Calculated properties

Task: estimate the r²SCAN with HSE06 band edges result for O-site Cl in Pb2O3 (space group P2_1/c, #14) (Wyckoff position 4e at (0.37, 0.13, 0.76), chemical potentials fixed by the host's decomposition products).
Answer: E_form at the VBM (q = +1) 0.49 eV and E_form at the VBM (q = -1) 3.94 eV